Computed values

r2SCAN+rVV10 and r2SCAN run on MgHgZn2Se4 [I-42m, tetragonal] finished: mean longitudinal polar phonon = 23 meV